rutile vanadium dioxide (space group P4$_{2}$/mnm, tetragonal), +1.6% (001) biaxial strain by GGA-PBEsol -> density of states within about 0.2 eV of the Fermi level 0.542 states/eV per atom, largest spin moment on one atom 0.986 μB, mean in-plane stress, positive in tension 6.753 GPa
B1-molybdenum mononitride by GGA-PBE -> density of states within about 0.2 eV of the Fermi level 0.859 states/eV per atom, mean Fermi velocity 5.914 10⁵ m/s
Ti2NbN3 (space group P-3m1), -1.5% biaxial strain in the (0001) plane, other dimensions held by revTPSS -> density of states within about 0.2 eV of the Fermi level 0.435 states/eV per atom
SbGaN$_{2}$ (space group P-4m2, tetragonal) by RPBE -> density of states within about 0.2 eV of the Fermi level 0.351 states/eV per atom, mean Fermi velocity 3.954 10⁵ m/s
Pt$_{2}$GeSi (space group P2$_{1}$/m, monoclinic), +1% (010) biaxial strain by RPBE -> density of states within about 0.2 eV of the Fermi level 0.269 states/eV per atom
AlPt (space group P2$_{1}$3, cubic), keeping the MgPt lattice by GGA-PBE -> density of states within about 0.2 eV of the Fermi level 0.203 states/eV per atom
NbTaCo6 (space group P4/mmm) by LDA -> density of states within about 0.2 eV of the Fermi level 0.975 states/eV per atom
PbAlGeH (space group P3m1, trigonal), [0001] axis strained by +3%, remaining dimensions unchanged by LDA -> density of states within about 0.2 eV of the Fermi level 0.136 states/eV per atom, energy relative to the unstrained cell 2.916 meV/atom, uniaxial stress, positive in tension 1.613 GPa
FeTaP$_{2}$Br$_{2}$ (space group P-6m2, hexagonal) by LDA -> density of states within about 0.2 eV of the Fermi level 0.533 states/eV per atom
Rb4VS4 (space group P-43m), -2% biaxial strain in the (110) plane by GGA-PBE -> density of states within about 0.2 eV of the Fermi level 0.580 states/eV per atom, spin polarisation near the Fermi level 100 %, largest spin moment on one atom 0.955 μB, energy relative to the unstrained cell 2.268 meV/atom, mean in-plane stress, positive in tension -0.531 GPa
Fe$_{2}$Co$_{4}$InAl (space group R-3m, rhombohedral) by GGA-PBE (remark: doubtful) -> density of states within about 0.2 eV of the Fermi level 0.293 states/eV per atom, spin polarisation near the Fermi level 48.01 %
YRh$_{2}$Si$_{2}$ (space group I4/mmm, tetragonal), 6 GPa by GGA-PBEsol -> density of states within about 0.2 eV of the Fermi level 0.402 states/eV per atom
HfTaSi$_{2}$ (space group R-3m, rhombohedral), -1% strain applied along the [11-20] axis by GGA-PBE -> density of states within about 0.2 eV of the Fermi level 0.526 states/eV per atom, mean Fermi velocity 4.747 10⁵ m/s
Fe$_{2}$TeSe (space group P4mm, tetragonal) by rVV10 (remark: not the ground state) -> density of states within about 0.2 eV of the Fermi level 0.927 states/eV per atom, mean Fermi velocity 2.160 10⁵ m/s, spin polarisation near the Fermi level -36.50 %, largest spin moment on one atom 0.402 μB
Sr2Y2CP2 (space group P-6m2), +3% uniaxial strain along [1-100] by WC -> density of states within about 0.2 eV of the Fermi level 0.182 states/eV per atom
VMn$_{2}$Sn (space group Fm-3m, cubic) by revPBE (remark: doubtful) -> density of states within about 0.2 eV of the Fermi level 0.627 states/eV per atom, mean Fermi velocity 2.244 10⁵ m/s, spin polarisation near the Fermi level -92.20 %, largest spin moment on one atom 0.871 μB
KNi2Se2 (space group I4/mmm), +2.4% biaxial strain in the (001) plane by LDA -> density of states within about 0.2 eV of the Fermi level 1.032 states/eV per atom
Laves phase CsBi$_{2}$ (space group Fd-3m, cubic), keeping the RbBi$_{2}$ lattice by r²SCAN (remark: doubtful: the k-mesh, or the interpolation on it, may be too coarse) -> density of states within about 0.2 eV of the Fermi level 0.706 states/eV per atom
AgCu$_{5}$Al$_{2}$ (space group R-3m, rhombohedral) by GGA-PBE -> density of states within about 0.2 eV of the Fermi level 0.269 states/eV per atom
BiGa2AlP4 (space group Pm) by LDA -> density of states within about 0.2 eV of the Fermi level 0.104 states/eV per atom
Ta2Se5 (space group Cmmm), at 2 GPa by LDA (remark: doubtful: the average over energy may be far from the value at the Fermi level itself, and can even change the other way) -> density of states within about 0.2 eV of the Fermi level 0.590 states/eV per atom
WReO$_{6}$ (space group P4/mmm, tetragonal), [001] axis strained by +3%, remaining dimensions unchanged by LDA -> density of states within about 0.2 eV of the Fermi level 0.173 states/eV per atom
AlBAsSb (space group R3m), -0.75% biaxial strain in the (0001) plane by PBE+D3(BJ) -> density of states within about 0.2 eV of the Fermi level 0.214 states/eV per atom, mean Fermi velocity 4.347 10⁵ m/s, energy relative to the unstrained cell 0.721 meV/atom, mean in-plane stress, positive in tension -0.612 GPa
RuPdNi2Ge4 (space group Pm), +1.5% biaxial strain in the (100) plane by GGA-PBE -> density of states within about 0.2 eV of the Fermi level 0.409 states/eV per atom, energy relative to the unstrained cell 2.679 meV/atom, mean in-plane stress, positive in tension 2.022 GPa
Sn$_{4}$SiC$_{3}$ (space group P3m1, trigonal) by GGA-PBE -> density of states within about 0.2 eV of the Fermi level 0.326 states/eV per atom
Ni$_{3}$Pd$_{3}$Sn$_{2}$ (space group Pm, monoclinic), keeping the Ni$_{3}$Cu$_{3}$Sn$_{2}$ lattice by LDA -> density of states within about 0.2 eV of the Fermi level 0.426 states/eV per atom
Hf$_{2}$Nb (space group P-3m1, trigonal) by r²SCAN -> density of states within about 0.2 eV of the Fermi level 0.841 states/eV per atom
WMoS$_{6}$ (space group P4/mmm, tetragonal) by revTPSS -> density of states within about 0.2 eV of the Fermi level 0.638 states/eV per atom
InGaBi$_{2}$ (space group P4/mmm, tetragonal) by GGA-PBE -> density of states within about 0.2 eV of the Fermi level 0.537 states/eV per atom, mean Fermi velocity 9.634 10⁵ m/s
Ba$_{2}$CuWO$_{6}$ (space group Fm-3m, cubic) by GGA-PBE -> density of states within about 0.2 eV of the Fermi level 0.413 states/eV per atom
MgZrH$_{6}$ (space group R-3m, rhombohedral) by r²SCAN (remark: doubtful: the k-mesh, or the interpolation on it, may be too coarse) -> density of states within about 0.2 eV of the Fermi level 0.029 states/eV per atom
ZrWC2 (space group Pmm2), -3% uniaxial strain along [001], other dimensions held by r²SCAN -> density of states within about 0.2 eV of the Fermi level 0.659 states/eV per atom, mean Fermi velocity 3.212 10⁵ m/s, energy relative to the unstrained cell 16.31 meV/atom, uniaxial stress, positive in tension -14.85 GPa